a-LaAlO3, one Kr atom, at one cell's bottleneck, in a ring of 5 Al and 5 O atoms, centred 1.62 Å from the nearest atom of the undisturbed glass, closest contact Kr to O 2.56 Å, at the transition state by r2SCAN+rVV10 (remark: a learned potential made the glass; bonds of the glass change; a lower path may be missing) => Bader charge of Kr -0.08 e, largest displacement of an atom of the glass 1.21 Å, strain energy of the glass 1.56 eV
(101)-oriented alpha-cristobalite SiO2 with 4.9 Q3 Si-OH surface sites per nm², band of the antisymmetric La-O stretch of OH bonded to La (one mode per cell) at the reacting site before the step La-O-H* + Hf(NMe2)4 → La-O-Hf(NMe2)3* + HNMe2 (earlier: LaCp3 binds at O-H and loses Cp as CpH, then H2O replaces the grafted group's Cp with OH, releasing CpH (twice)), lateral cell size 1.6 nm² by r2SCAN+rVV10 (remark: other bonds also changed, which the equation doesn't show) => mean length of the stretching bonds 2.226 Å, Cartesian force constant between the bond's two atoms (along the bond) 9.8 eV/Å²